{"formula": "YbHfO3", "sg": "Pnma", "xc": "DFT-r2SCAN", "mean atomic volume [Å³ per atom]": 12.7}
{"formula": "CrVO4", "sg": "Pnc2", "xc": "r2SCAN+U", "heat of formation [eV atom⁻¹]": -2.33}